{"compound": "Si(111), with one H on each top Si atom, then modified (H replaced by Cl: 5.2 per nm²)", "system": "recoil ejection of SiCl from the surface, kick along the outward normal to the group SiCl as a whole, which has 3 Si-Si bonds to the surface and whose Si lies 2.07 Å below the highest atom, 1.15 nm² cell at 0 K", "method": "r2SCAN molecular dynamics", "remark": "not checked against measurements", "est. post-escape outward K.E. of SiCl (recoil energy 8.998 eV) [eV]": 0.43}